r²SCAN on r²SCAN+rVV10 geometries predicts that a surface O atom (bonded to 2 H and Hf; donating an H bond to Cl, donating an H bond to O; 1.2 Å below the adsorbate-free surface's top heavy atom) beside reacted SiMe2Cl2 (split into C2H6ClSi (on O) and Cl (on Hf)) on amorphous HfO2 with 6.7 OH per nm² (coverage 0.84 per nm²) (remark: one small patch, and a learned potential made the glass; other products may be lower) has a ground-state Bader charge of O of -1.31 e and a final-state Bader charge of O, including the core-hole charge of -0.80 e.
ωB97X-D3(BJ) gives the reactant complex of the gas-phase ligand exchange Ta(CH3)2Cl3 + Al(CH3)3 → Ta(CH3)3Cl2 + Al(CH3)2Cl (singlet) a S_rel (298 K, 1 bar, separated reactants as zero) of -162.6 J/(mol K) and a sum of Hirshfeld charges on the atoms of the first reactant of 0.23 e.
r²SCAN molecular dynamics gives the recoil ejection of O from the surface of initially clean TiN(100) with 22.4 O atoms added per nm² (kick along the outward normal to the O atom, which has 2 O-Ti bonds to the surface and is outermost, 0.71 nm² cell at 0 K, one trajectory after a recoil of 9.905 eV) an atomic-sphere magnetic moment of the O at t = 5.1 fs of 0.00 μ_B, an atomic-sphere magnetic moment of the O at t = 11.27 fs of 0.00 μ_B, an atomic-sphere magnetic moment of the O at t = 18.16 fs of 0.83 μ_B, an atomic-sphere magnetic moment of the O at t = 28.89 fs of 1.13 μ_B, an atomic-sphere magnetic moment of the O at t = 42.97 fs of 1.28 μ_B and an atomic-sphere magnetic moment of the O at t = 59.72 fs of 1.34 μ_B.
B2GP-PLYP-D3(BJ)//ωB97X-D3(BJ) gives the gas-phase dissociative electron attachment e⁻ + Sb(tBu)Cl2 → Sb(tBu)Cl⁻ + Cl (remark: not checked against measurements) a thermodynamic threshold (T = 0 K) of 2.02 eV.
r²SCAN+rVV10 predicts that Mg-doped polar orthorhombic (Pca2_1) ZrO₂ with Mg on 3.12% of cation sites, compensating vacancies on 1.56% and uncompensated vacancies on 1.56% of the O sites (stress-free, one quasi-random Zr31MgO62 cell, single domain, axis 1 the long one and 3 along the polarization as counted from fluorite) (remark: not checked against measurements) has a piezoelectric charge constant d33 of -3.0 pm/V, a piezoelectric charge constant d31 of -1.6 pm/V, a piezoelectric charge constant d32 of -3.0 pm/V, a piezoelectric charge constant d15 of -2.5 pm/V, a piezoelectric charge constant d24 of 9.5 pm/V and an effective piezoelectric coefficient d33,f of a clamped film along c of -4.54 pm/V.
r2SCAN predicts that an In atom (bonded to 5 O and 1 H; to 6 O without the defect; 1.89 Å from the defect) at interstitial H (charge -1; as H on metal; nearest metals In at 1.8 Å, In at 1.9 Å, In at 3.0 Å, In at 3.5 Å and Zn at 3.6 Å) in amorphous In-Zn oxide (In:Zn = 5:1) (remark: not checked against measurements; a learned potential made the glass; usually not the lowest form at this charge; without the cell's charged background, about 0.2 eV higher per unit of positive charge; with the core hole its sign may differ) has an initial-state In 1s core-level shift (CLS) from the mean In binding energy in the defect-free film of 0.28 eV and an initial-state contribution to the In 1s binding energy shift, referenced to the same atom with no defect present of -0.20 eV.
r2SCAN gives Ba-doped m-Hf₀.₅Zr₀.₅O₂ (P21/c), 6.25 cat% Ba, with 3.12% compensating O vacancies (clamped to the polar phase's (111) plane at +2% biaxial strain, in its own lowest orientation, one quasi-random Hf15Zr15Ba2O62 cell) (remark: not checked against measurements; the polar phase is strongly distorted) an energy difference from the polar Pca2_1 film, E − E_film(Pca2_1) of -6.3 meV per formula unit.
HSE06 predicts that a regular Si-O bond near the interface of orthorhombic Hf0.5Zr0.5O2(100) on amorphous SiO2 (0.6 Å into the amorphous SiO2 from interface 1, total charge 0, reaction: Si-O + HCl → Si-Cl + H-O) (remark: one path at one site in one model; not checked against measurements) has a forward reaction barrier of 3.04 eV, a reverse reaction barrier of 2.05 eV and a ΔE = E_final − E_initial of 0.99 eV.
PBEsol ΔSCF on r²SCAN+rVV10 geometries predicts that a C atom (bonded to H, 2 C and Mo; C-C 1.45 to 1.46 Å, C-Mo 2.23 Å) of intact adsorbed Mo(C6H6)2 on clean Co(0001) (coverage 1.19 per nm²) (remark: its lab check passed, but had no case like this; partly dissociated, with a bond stretched by over 18%) has a C 1s core-level binding energy (CLBE, Fermi-level reference, aligned to one measured peak) of 283.89 eV.
r²SCAN+rVV10 gives a supported Re_4 cluster on bare GaAs(110) (lowest form found, unreacted with the surface) (remark: this method missed its lab check; may include a change of the surface itself; an atom lies within the surface; rests on an intact structure that is metastable against reacting with the surface; the flat form isn't level) a detachment energy of one atom to an isolated adatom of 1.66 eV.
HSE06-D3(BJ)//r²SCAN+rVV10 with a ωB97M-V cluster correction predicts that the etch step (*N)2(*NH)Si(OCH3) + HCl(g) → (*N)2SiCl(OCH3)···*NH2 (HCl adding across the Si-N back bond (to *NH)) on β-Si₃N₄(0001) surface with 6.0 NH₂ groups and 6.0 NH groups per nm² (1.50 nm² cell) (remark: not checked against measurements; a proton is already shared or passed in the adsorbed state) has an initial-state adsorption energy E_ad (negative for binding) of -0.98 eV.
LAK on r²SCAN geometries predicts that a Ga atom (bonded to 4 O; 3.77 Å from the defect) at an O vacancy holding one H (charge -1; as H on metal; the missing O was bonded to 3 Ga; nearest metals Ga at 1.4 Å, Ga at 1.7 Å, Ga at 2.1 Å, Ga at 3.1 Å and Ga at 3.5 Å) in amorphous Ga2O3 (remark: such values missed their lab check; a learned potential made the glass; metals trap two of the electrons) has a gallium-71 quadrupolar coupling C_Q of -20.2 MHz.
ωB97M-V with measured sublimation enthalpies gives the reaction W((CH3)3CN)2(N(CH3)2)2(g) + 12 O2(g) → W(s) + 12 CO2(g) + 15 H2(g) + 2 N2(g) (remark: this method missed its lab check) an enthalpy change of the reaction at 298 K of -45.67 eV.
LAK with a full core hole on r²SCAN geometries gives an O atom (neighbours Ga at 1.82 Å (which has 4 O), Ga at 1.83 Å (4 O), In at 2.10 Å (5 O)) in amorphous InGaZnO₄ with a low mass density of 5.53 g cm⁻³ (defect-free, quenched sample 8, 1 eV broadening, energy scale calibrated to ZnO's measured peak) (remark: such values missed their lab check; a learned potential made the glass) an O K-edge onset energy (σ = 0.25 Mb) of 532.39 eV, an O K-edge XAS centroid (528–548 eV) of 538.98 eV, an oxygen K-edge absorption peak energy (1st of 2 peaks) of 533.6 eV and an E_peak (O K-edge XAS, 2nd of 2 peaks) of 537.5 eV.
PBEsol on HSE06 geometries gives As on N's site next to interstitial F in wurtzite GaN (space group P63mc) (charge 0, spin 1/2, about Cs symmetry, nucleus: As with 1 F at 2.15 Å and 4 Ga at 2.30 to 2.40 Å, part of the defect and with the most spin) (remark: this charge is never the stable one) a ⁷⁵As NQCC of 219 MHz and an atomic spin population (Voronoi partitioning) of 0.333 electrons.
ωB97M-V/SMD//B3LYP-D4 gives Ge-Si bond oxidation by H₂O₂ + HCl in water (SiGe, cluster model GeH(OH)₂-SiH₃) (3 further explicit waters, etchant at 1 mol/L, its parts already together, multistep oxidation) (remark: this method missed its lab check; the change with temperature is unreliable; ωB97M-V's barriers for Ge and SiGe are far above those from measured etch rates) a Δ‡G at 80 °C (greatest increase from the reactants or any preceding local minimum) of 60.2 kJ mol⁻¹ and a log10 of the pseudo-first-order Eyring rate constant per bond in s⁻¹ at 80 °C and 1 mol/L preassociated etchant of 4.0.